First-principles data

- cobalt disilicide (CoSi₂), slab cut parallel to the (111) plane, about 12 Å thick, with Cu for the outermost Si: PBE mean distance to the nearest neighbour 2.297 Å, height between the outermost atoms 10.88 Å, distance from a replaced site to the nearest atom of the rest of the film 2.366 Å
- rock-salt tin monoarsenide(001) slab, 17.2 Å film: PBEsol mean distance to the nearest neighbour 2.799 Å, distance between the film's outermost nuclei 14.52 Å, shortest distance between two atoms 2.763 Å
- SnBiSbTe₄ in No. 12, two-dimensional structure, 1 layer: r2SCAN+rVV10 mean distance to the nearest neighbour 3.069 Å, height between the outermost atoms 11.15 Å, lattice constant a 4.354 Å
- HfZrS₄ in No. 12, two-dimensional structure, 2 layers: PBE+D3(BJ) mean distance to the nearest neighbour 2.545 Å, height between the outermost atoms 8.688 Å, mean spacing of the layers 5.767 Å
- ScHfCo₂(110) slab in No. 225, 4.4 Å film: PBE mean distance to the nearest neighbour 2.498 Å, distance between the film's outermost nuclei 2.519 Å, shortest distance between two atoms 2.483 Å
- Zn₂SSe(11-20) slab in No. 160, 7.9 Å film: PBE mean distance to the nearest neighbour 2.338 Å, distance between the film's outermost nuclei 6.512 Å, shortest distance between two atoms 2.285 Å
- Mg₃CdO₄(010) slab in No. 12, 6.2 Å film: PBE mean distance to the nearest neighbour 2.032 Å, distance between the film's outermost nuclei 4.775 Å, shortest distance between two atoms 1.970 Å
- 3R-CaSi2 in R-3m, (11-20) surface, 5.7 Å film: r²SCAN mean distance to the nearest neighbour 2.496 Å, distance between the film's outermost nuclei 3.627 Å, shortest distance between two atoms 2.299 Å
- titanium monosilicide (TiSi) in No. 65, (010) facet, 10.3 Å film: PBEsol mean distance to the nearest neighbour 2.617 Å, distance between the film's outermost nuclei 8.368 Å, shortest distance between two atoms 2.616 Å
- SnCuO₂ in No. 99, two-dimensional structure, 1 layer: PBE+D3(BJ) mean distance to the nearest neighbour 2.022 Å, height between the outermost atoms 1.562 Å, lattice constant a 3.821 Å
- MoFeP in Pnma, (001) surface, 13.3 Å film: PBEsol (remark: doubtful) mean distance to the nearest neighbour 2.279 Å, distance between the film's outermost nuclei 11.89 Å, shortest distance between two atoms 2.194 Å
- CaBr2, (001) film, about 11 Å thick, with Sr for the outermost Ca: PBE mean distance to the nearest neighbour 2.917 Å, height between the outermost atoms 9.128 Å, distance from a replaced site to the nearest atom of the rest of the film 2.932 Å
- IrRu₂NiGe₂(001) slab in No. 115, 12.5 Å film: PBE mean distance to the nearest neighbour 2.524 Å, distance between the film's outermost nuclei 10.09 Å, shortest distance between two atoms 2.413 Å
- MnAsO₃(11-20) slab in No. 160, 8.2 Å film: PBEsol mean distance to the nearest neighbour 1.844 Å, distance between the film's outermost nuclei 7.781 Å, shortest distance between two atoms 1.782 Å
- C in Fmmm, sheet, 3 layers: r2SCAN+rVV10 mean distance to the nearest neighbour 1.418 Å, height between the outermost atoms 6.768 Å, mean spacing of the layers 3.384 Å
- B2NP in R3m, (11-20) surface, 8.7 Å film: PBE mean distance to the nearest neighbour 1.637 Å, distance between the film's outermost nuclei 8.145 Å, shortest distance between two atoms 1.487 Å